Computed values

Sn2Pb3Si3 (space group R3m) was studied in SCAN, where its density of states within about 0.2 eV of the Fermi level equals 0.389 states/eV per atom. bcc indium metal was studied in r²SCAN+D3(BJ), where its density of states within about 0.2 eV of the Fermi level equals 0.431 states/eV per atom, its mean Fermi velocity equals 16.15 10⁵ m/s, its elastic constant C11 equals 39.51 GPa, its elastic constant C12 equals 45.36 GPa and its elastic constant C44 equals 7.78 GPa. Within LDA, monoclinic NbFeSe4 (space group No. 10) is found to have a density of states within about 0.2 eV of the Fermi level of 0.542 states/eV per atom, a spin polarisation near the Fermi level of -44.13 % and a largest spin moment on one atom of 0.824 μB. Hg2Sn2S3Te (space group Pmmm) was studied in GGA-PBE, where its density of states within about 0.2 eV of the Fermi level equals 0.297 states/eV per atom. Within WC, Mn3Se2 (space group P4mm) (+4.5% shear strain between [100] and [001]) is found to have a density of states within about 0.2 eV of the Fermi level of 0.913 states/eV per atom, a spin polarisation near the Fermi level of -20.79 % and a largest spin moment on one atom of 3.148 μB. Within GGA-PBE, orthorhombic Ni3Pt5 (space group No. 35) is found to have a density of states within about 0.2 eV of the Fermi level of 1.581 states/eV per atom, a spin polarisation near the Fermi level of -51.06 % and a largest spin moment on one atom of 0.871 μB. Within PBE+D3(BJ), trigonal ReMoS2Se2 (space group No. 156) is found to have a density of states within about 0.2 eV of the Fermi level of 0.471 states/eV per atom. Within AM05, orthorhombic W2VHfSi4 (space group No. 25) is found to have a density of states within about 0.2 eV of the Fermi level of 0.548 states/eV per atom. rhombohedral GeSi3C3Sn (space group No. 160) was studied in optB88-vdW, where its density of states within about 0.2 eV of the Fermi level equals 0.130 states/eV per atom. orthorhombic NiZrGe2 (space group No. 31) was studied in LDA, where its density of states within about 0.2 eV of the Fermi level equals 0.387 states/eV per atom. Within LDA, cubic FeMn (space group No. 221) is found to have a density of states within about 0.2 eV of the Fermi level of 1.179 states/eV per atom, a mean Fermi velocity of 3.020 10⁵ m/s, a spin polarisation near the Fermi level of 51.90 % and a largest spin moment on one atom of 1.565 μB. TiAuLi2 (space group P4/mmm) (on the lattice of TiAuCu2) was studied in GGA-PBE, where its density of states within about 0.2 eV of the Fermi level equals 0.712 states/eV per atom, its mean Fermi velocity equals 2.751 10⁵ m/s, its spin polarisation near the Fermi level equals -1.82 % and its largest spin moment on one atom equals 0.868 μB. hexagonal CrC2 (space group No. 191) (on the lattice of CrB2) was studied in RPBE, where its density of states within about 0.2 eV of the Fermi level equals 0.581 states/eV per atom, its mean Fermi velocity equals 4.494 10⁵ m/s, its spin polarisation near the Fermi level equals 30.70 % and its largest spin moment on one atom equals 2.085 μB. Within GGA-PBEsol, monoclinic Nb3Ti2N5 (space group No. 12) (+2% uniaxial strain along [100]) is found to have a density of states within about 0.2 eV of the Fermi level of 0.422 states/eV per atom, an energy relative to the unstrained cell of 3.686 meV/atom and a uniaxial stress, positive in tension of 6.151 GPa. anti-CdI2-type Ti2O (space group P-3m1) was studied in GGA-PBE, where its density of states within about 0.2 eV of the Fermi level equals 0.361 states/eV per atom. Within r²SCAN+D4, cubic In2Au (space group No. 225) is found to have a density of states within about 0.2 eV of the Fermi level of 0.327 states/eV per atom, a mean Fermi velocity of 12.09 10⁵ m/s, a shear modulus (Hill average) of 23.42 GPa, a Young's modulus (Hill average) of 63.52 GPa, an elastic constant C11 of 98.64 GPa and an elastic constant C12 of 61.03 GPa.